Calculated properties

According to PBEsol on HSE06 geometries, manganese on the zirconium site in m-ZrO2 (charge 0, spin 3/2, about C1 symmetry, nucleus: Zr with 7 O at 2.06 to 2.28 Å, 3.3 Å from the atom with the most spin) (remark: not checked against measurements) has a quadrupole interaction constant eQV_zz/h for zirconium-91 of -30.2 MHz.